Simulation summary

* B3 AlP, As dopant on a P site, charge state 0, 1×10²⁰ defects per cm³: r2SCAN + T-matrix and Boltzmann transport (remark: this method missed its lab check) lattice thermal conductivity κL at 200 K 91.3 W/mK, lattice thermal conductivity κL at 400 K 48.4 W/mK, lattice thermal conductivity κL at 600 K 33.0 W/mK
* zinc-blende AlAs (F-43m), interstitial Cu, charge +1, no free-carrier scattering, 1e20 defects/cm³: HSE06 (partly with r2SCAN force constants) + T-matrix and Boltzmann transport (remark: the same calculation in r2SCAN missed its lab check on dopants that give free carriers; the defect's scattering is probably a little low) lattice thermal conductivity κL at 200 K 46.7 W/mK, lattice thermal conductivity κL at 400 K 27.7 W/mK, lattice thermal conductivity κL at 600 K 20.4 W/mK
* diamond cubic Si (Fd-3m), S on Si's site, charge +1, 1 unpaired electron, no free-carrier scattering, 1e20 defects/cm³: PBEsol (partly with r2SCAN force constants) + T-matrix and Boltzmann transport (remark: the same calculation in r2SCAN missed its lab check on dopants that give free carriers; leaves out scattering by the defect's spin or reorientation; from a small supercell, whose images affect the defect strongly) lattice thermal conductivity κL at 200 K 104 W/mK, lattice thermal conductivity κL at 400 K 54.9 W/mK, lattice thermal conductivity κL at 600 K 37.9 W/mK
* Ge, substitutional B impurity, N_defect = 1e20 cm^-3, charge state -1, free-carrier scattering omitted: PBEsol (partly with r2SCAN force constants) + T-matrix and Boltzmann transport (remark: the same calculation in r2SCAN missed its lab check on dopants that give free carriers; from a small supercell, whose images affect the defect strongly; the host's gap nearly or wholly closes in this functional) lattice thermal conductivity κL at 200 K 60.4 W/mK, lattice thermal conductivity κL at 400 K 30.3 W/mK, lattice thermal conductivity κL at 600 K 19.8 W/mK
* 4H-SiC, Pb dopant on a Si site, polytype 4H, site Si_h, defect charge q = 0, defect conc. 1E20/cm3, directional avg.: r2SCAN + T-matrix and Boltzmann transport (remark: this method missed its lab check) lattice thermal conductivity κL at 200 K 181 W/mK, lattice thermal conductivity κL at 400 K 111 W/mK, lattice thermal conductivity κL at 600 K 81.7 W/mK
* GaAs, interstitial O, N_defect = 1e20 cm^-3, charge state -2, free-carrier scattering omitted: HSE06 (partly with r2SCAN force constants) + T-matrix and Boltzmann transport (remark: the same calculation in r2SCAN missed its lab check on dopants that give free carriers; the defect's scattering is probably a little low) lattice thermal conductivity κL at 200 K 32.7 W/mK, lattice thermal conductivity κL at 400 K 19.3 W/mK, lattice thermal conductivity κL at 600 K 13.9 W/mK
* rutile SnO2 (P4_2/mnm, no. 136), interstitial H, q = +1, defect density 1×10²⁰ cm⁻³, without phonon-carrier scattering, orientational average: HSE06 (partly with r2SCAN force constants) + T-matrix and Boltzmann transport (remark: the same calculation in r2SCAN missed its lab check on dopants that give free carriers; the defect's scattering is probably a little low) lattice thermal conductivity κL at 200 K 68.1 W/mK, lattice thermal conductivity κL at 400 K 30.9 W/mK, lattice thermal conductivity κL at 600 K 19.9 W/mK
* wurtzite BeO, Si dopant on a Be site, q = +2, defect density 1×10²⁰ cm⁻³, without phonon-carrier scattering, orientational average: PBEsol (partly with r2SCAN force constants) + T-matrix and Boltzmann transport (remark: the same calculation in r2SCAN missed its lab check on dopants that give free carriers; the defect's scattering is probably a little low; the force constants are rough) lattice thermal conductivity κL at 200 K 335 W/mK, lattice thermal conductivity κL at 400 K 155 W/mK, lattice thermal conductivity κL at 600 K 106 W/mK
* AlN, interstitial Ta, q = +5, defect density 1×10²⁰ cm⁻³, without phonon-carrier scattering, orientational average: r2SCAN + T-matrix and Boltzmann transport (remark: this method missed its lab check on dopants that give free carriers; the defect's scattering is probably a little low) lattice thermal conductivity κL at 200 K 90.0 W/mK, lattice thermal conductivity κL at 400 K 61.4 W/mK, lattice thermal conductivity κL at 600 K 49.5 W/mK
* monoclinic HfO2 (P21/c), S on O's site, threefold O site, neutral, S relaxed off the site, 1e20 defects/cm³, averaged over directions: r2SCAN + T-matrix and Boltzmann transport (remark: this method missed its lab check; the host's anharmonic force constants fit less well than usual) lattice thermal conductivity κL at 200 K 16.5 W/mK, lattice thermal conductivity κL at 400 K 8.43 W/mK, lattice thermal conductivity κL at 600 K 5.86 W/mK
* ZnO, Ti dopant on a Zn site, q = +2, defect density 1×10²⁰ cm⁻³, without phonon-carrier scattering, orientational average: r2SCAN + T-matrix and Boltzmann transport (remark: this method missed its lab check on dopants that give free carriers; the defect's scattering is probably a little low) lattice thermal conductivity κL at 200 K 56.7 W/mK, lattice thermal conductivity κL at 400 K 27.1 W/mK, lattice thermal conductivity κL at 600 K 17.3 W/mK
* AlSb, Ge dopant on an Al site, N_defect = 1e20 cm^-3, charge state +1, free-carrier scattering omitted: r2SCAN + T-matrix and Boltzmann transport (remark: this method missed its lab check on dopants that give free carriers; the defect's scattering is probably a little low) lattice thermal conductivity κL at 200 K 60.8 W/mK, lattice thermal conductivity κL at 400 K 32.0 W/mK, lattice thermal conductivity κL at 600 K 21.0 W/mK
* β-Si3N4, Zn dopant on a Si site, q = -2, defect density 1×10²⁰ cm⁻³, without phonon-carrier scattering, orientational average: PBEsol (partly with r2SCAN force constants) + T-matrix and Boltzmann transport (remark: the same calculation in r2SCAN missed its lab check on dopants that give free carriers; the defect's scattering is probably a little low; may not be converged in the phonon mesh; this method makes the pure crystal's conductivity far too high) lattice thermal conductivity κL at 200 K 90.0 W/mK, lattice thermal conductivity κL at 400 K 51.6 W/mK, lattice thermal conductivity κL at 600 K 37.7 W/mK
* cubic BAs (F-43m), Mo on B's site, charge +1, 2 unpaired electrons, no free-carrier scattering, 1e20 defects/cm³: HSE06 (partly with r2SCAN force constants) + T-matrix and Boltzmann transport (remark: the same calculation in r2SCAN missed its lab check on dopants that give free carriers; leaves out scattering by the defect's spin or reorientation; from a small supercell, whose images affect the defect strongly) lattice thermal conductivity κL at 200 K 149 W/mK, lattice thermal conductivity κL at 400 K 103 W/mK, lattice thermal conductivity κL at 600 K 85.2 W/mK
* zinc-blende InAs (F-43m), Al on In's site, neutral, 1e20 defects/cm³: PBEsol (partly with r2SCAN force constants) + T-matrix and Boltzmann transport (remark: the same calculation in r2SCAN missed its lab check; the host's gap nearly or wholly closes in this functional) lattice thermal conductivity κL at 200 K 24.2 W/mK, lattice thermal conductivity κL at 400 K 11.6 W/mK, lattice thermal conductivity κL at 600 K 7.28 W/mK
* zinc-blende BP (F-43m, no. 216), As dopant on a P site, charge state 0, 1×10²⁰ defects per cm³: HSE06 (partly with r2SCAN force constants) + T-matrix and Boltzmann transport (remark: the same calculation in r2SCAN missed its lab check) lattice thermal conductivity κL at 200 K 360 W/mK, lattice thermal conductivity κL at 400 K 164 W/mK, lattice thermal conductivity κL at 600 K 114 W/mK
* wurtzite GaN (P63mc), Mo on Ga's site, charge +3, no free-carrier scattering, 1e20 defects/cm³, averaged over directions: r2SCAN + T-matrix and Boltzmann transport (remark: this method missed its lab check on dopants that give free carriers; the defect's scattering is probably a little low) lattice thermal conductivity κL at 200 K 193 W/mK, lattice thermal conductivity κL at 400 K 93.4 W/mK, lattice thermal conductivity κL at 600 K 64.6 W/mK
* cubic BN (F-43m, no. 216), Ta dopant on a B site, neutral defect with 2 unpaired electrons, concentration 1 × 10²⁰ cm⁻³: HSE06 (partly with r2SCAN force constants) + T-matrix and Boltzmann transport (remark: the same calculation in r2SCAN missed its lab check; leaves out scattering by the defect's spin or reorientation; the force constants are rough) lattice thermal conductivity κL at 200 K 289 W/mK, lattice thermal conductivity κL at 400 K 281 W/mK, lattice thermal conductivity κL at 600 K 250 W/mK
* sapphire (Al2O3), P dopant on an O site, neutral defect, S = 1/2, concentration 1 × 10²⁰ cm⁻³, directionally averaged: PBEsol (partly with r2SCAN force constants) + T-matrix and Boltzmann transport (remark: the same calculation in r2SCAN missed its lab check; leaves out scattering by the defect's spin or reorientation) lattice thermal conductivity κL at 200 K 44.9 W/mK, lattice thermal conductivity κL at 400 K 20.4 W/mK, lattice thermal conductivity κL at 600 K 13.9 W/mK
* InP, phosphorus vacancies, N_defect = 1e20 cm^-3, charge state +1, free-carrier scattering omitted: PBEsol (partly with r2SCAN force constants) + T-matrix and Boltzmann transport (remark: the same calculation in r2SCAN missed its lab check on dopants that give free carriers; the defect's scattering is probably a little low; a lower structure may have been missed; this charge state may not be the stable one; rough, as an atom is too loosely held to be harmonic) lattice thermal conductivity κL at 200 K 14.2 W/mK, lattice thermal conductivity κL at 400 K 9.17 W/mK, lattice thermal conductivity κL at 600 K 6.80 W/mK
* β-Ga2O3, Zn dopant on a Ga site, orientational average, q = -1 defects at 1x10^20 cm^-3 on fourfold (tetrahedral) Ga sites, ignoring scattering from mobile carriers: r2SCAN + T-matrix and Boltzmann transport (remark: this method missed its lab check on dopants that give free carriers; the defect's scattering is probably a little low) lattice thermal conductivity κL at 200 K 29.2 W/mK, lattice thermal conductivity κL at 400 K 12.9 W/mK, lattice thermal conductivity κL at 600 K 8.38 W/mK
* rhombohedral ZnInGaO4 (R3m, no. 160), Ta dopant on a Zn site, ordered cell, q = +3, no phonon-electron scattering, n_def = 1e20 cm⁻³, isotropic average: r2SCAN + T-matrix and Boltzmann transport (remark: this method missed its lab check on dopants that give free carriers; the defect's scattering is probably a little low; the real, disordered material conducts heat much less well) lattice thermal conductivity κL at 200 K 24.9 W/mK, lattice thermal conductivity κL at 400 K 12.5 W/mK, lattice thermal conductivity κL at 600 K 8.60 W/mK
* zinc-blende GeSi (F-43m), Mn on Si's site, ordered model, neutral, 3 unpaired electrons, 1e20 defects/cm³: PBEsol (partly with r2SCAN force constants) + T-matrix and Boltzmann transport (remark: the same calculation in r2SCAN missed its lab check; leaves out scattering by the defect's spin or reorientation; rough, as its electronic state depends on the k-points; the real, disordered material conducts heat much less well) lattice thermal conductivity κL at 200 K 33.3 W/mK, lattice thermal conductivity κL at 400 K 21.6 W/mK, lattice thermal conductivity κL at 600 K 16.7 W/mK
* bixbyite In2O3, Mg dopant on an In site, In site with C2 symmetry, charge state +1, free-carrier scattering neglected, defect concentration 1 × 10²⁰ cm⁻³: PBEsol (partly with r2SCAN force constants) + T-matrix and Boltzmann transport (remark: the same calculation in r2SCAN missed its lab check on dopants that give free carriers; the defect's scattering is probably a little low) lattice thermal conductivity κL at 200 K 17.2 W/mK, lattice thermal conductivity κL at 400 K 8.24 W/mK, lattice thermal conductivity κL at 600 K 5.66 W/mK